Calculated properties

BLYP run on rhombohedral Nb2Co3Zn2(0001) surface (R-3m, #166), 19.0 Å thick film finished: net magnetization = 0.10 μB per atom
MACE-MPA-0 (machine-learned potential) run on La4Zn2O (I4/mmm) finished: C44 = 19.34 GPa, Poisson's ratio (Voigt–Reuss–Hill average) = 0.320, polycrystalline longitudinal elastic wave velocity vl = 3.778 km s⁻¹, transverse wave speed cT in a polycrystalline solid = 1.945 km s⁻¹, θD^el = 216.6 K